{"formula": "Li6Ge2O7", "sg": "P21/c", "xc": "r2SCAN", "mean atomic volume [Å^3/atom]": 10}
{"formula": "Co4BP3", "sg": "Pm", "xc": "r2SCAN", "number of electrons in occupied 3d states per Co atom": 7.9, "occupied Co 3d band center relative to the Fermi level [eV]": -2.54, "number of electrons in occupied 2p states per B atom": 2.5, "occupied B 2p band center relative to the Fermi level [eV]": -3.97, "number of electrons in occupied 3p states per P atom": 3.5, "occupied P 3p band center relative to the Fermi level [eV]": -5.54}